## Al2 As3 Ga1 (P3m1, #156), cell parameters taken from GaAl2P3
DFT (PBEsol) results
average nearest-neighbour interatomic distance: 2.364 Å
average nearest-neighbor distance at the 4-coordinate As site: 2.365 Å

## beta-beryllium monoxide, +2% (001) biaxial strain, out-of-plane dimension fixed
DFT (PBEsol) results
average nearest-neighbour interatomic distance: 1.635 Å
shortest O–neighbor distance in the first coordination shell: 1.635 Å
distance from oxygen to the furthest atom in its first coordination sphere: 1.698 Å

## Ga2SbBr (P-6m2), on the lattice of Ga2SbCl
rev-vdW-DF2 results
average nearest-neighbour interatomic distance: 2.669 Å
average nearest-neighbor distance at the 3-coordinate Br site: 2.748 Å

## Ga3 In1 S2 Se2 (P3m1, #156), +3.6% (0001) biaxial strain, out-of-plane dimension fixed
PBE+D3(BJ) results
average nearest-neighbour interatomic distance: 2.497 Å
shortest Se–neighbor distance in the first coordination shell: 2.517 Å
distance from selenium to the furthest atom in its first coordination sphere: 2.521 Å

## Al1 Cl2 Nb1 Sb2 (P2/m, #10), cell parameters taken from AlNbAs2Cl2
PBE+D3(BJ) results
average nearest-neighbour interatomic distance: 2.550 Å
average nearest-neighbor distance at the 3-coordinate Sb site: 2.749 Å

## aluminium nitride, +2% (0001) biaxial strain, out-of-plane dimension fixed
DFT (PBE) results
average nearest-neighbour interatomic distance: 1.931 Å
shortest N–neighbor distance in the first coordination shell: 1.931 Å
distance from nitrogen to the furthest atom in its first coordination sphere: 1.934 Å

## Ge3 La2 Ru6 Si1 (P-6m2, #187), -3.6% (0001) biaxial strain, out-of-plane dimension fixed
DFT (PBEsol) results
average nearest-neighbour interatomic distance: 2.533 Å
shortest La–neighbor distance in the first coordination shell: 3.124 Å
distance from lanthanum to the furthest atom in its first coordination sphere: 3.727 Å

## Se1 Sn1 Te1, 2D slab
DFT (PBEsol) results
average nearest-neighbour interatomic distance: 2.837 Å
geometric thickness (center to center of the outermost atoms): 3.945 Å
cell parameter a: 3.708 Å
cell length b: 6.747 Å
average nearest-neighbor distance at the 6-coordinate Sn site: 2.877 Å

## Au1 Fe1 Ni1 Pt1 (Pmmm, #47), cell parameters taken from FePtPdNi
DFT (PBE) results
average nearest-neighbour interatomic distance: 2.657 Å
average nearest-neighbor distance at the 12-coordinate Au site: 2.684 Å

## orthorhombic gadolinium scandium oxide, +3% uniaxial deformation along [100], cell otherwise fixed
DFT (PBE) results
average nearest-neighbour interatomic distance: 2.158 Å
shortest Sc–neighbor distance in the first coordination shell: 2.121 Å
distance from scandium to the furthest atom in its first coordination sphere: 2.171 Å

## HfO2, sheet, -1.2% biaxial strain in its plane
DFT (PBE) results
average nearest-neighbour interatomic distance: 2.093 Å
geometric thickness (center to center of the outermost atoms): 1.965 Å
shortest O–neighbor distance in the first coordination shell: 2.093 Å
distance from oxygen to the furthest atom in its first coordination sphere: 2.093 Å

## As1 Ba4 Bi1 O12 Sb2 (I4/mmm, #139), +2% uniaxial deformation along [001], cell otherwise fixed
DFT (PBEsol) results
average nearest-neighbour interatomic distance: 2.191 Å
shortest Ba–neighbor distance in the first coordination shell: 2.958 Å
distance from barium to the furthest atom in its first coordination sphere: 3.042 Å